Simulation summary

## MgS₂ [R-3m, rhombohedral], (11-20) slab, 7.9 Å film
r²SCAN results
E_vac − E_VBM: 5.4 eV

## InGaSb2 [P3m1], (11-20) surface, 6.8 Å film
r2SCAN+D4 results
E_vac − E_VBM: 5.1 eV

## Bi₂Sb₂Se₃Te₃, neutral selenium vacancy (site 2 of 3) in a sheet, 20-atom cell
HSE03 results
remark: doubtful
E_vac − E_VBM: 5.1 eV

## ordered Ga₀.₅Al₀.₅N [P3m1, trigonal], (11-20) slab, 4.7 Å film
PBEsol results
E_vac − E_VBM: 5.5 eV

## Si₂CGe [Pmc2₁, orthorhombic], (110) slab, 9.0 Å film
PBE results
E_vac − E_VBM: 4.9 eV

## InGaAs2 [P3m1], (11-20) surface, 4.2 Å film
HSE03 results
E_vac − E_VBM: 5.7 eV

## zinc-blende BP [F-43m], (110) surface, 19.2 Å film
PBEsol results
E_vac − E_VBM: 5.5 eV

## HfSiTe4 [Cmc21], (110) surface, 3.8 Å film
LAK results
E_vac − E_VBM: 5.2 eV